First-principles data

| crystal | symmetry | case | method | energy of formation [eV] |
|---|---|---|---|---|
| Na7Al3O8 | P-1 | neutral Na vacancy (site 4 of 7), 36-atom cell, from the pure elements | DFT-PBEsol | 3.64 |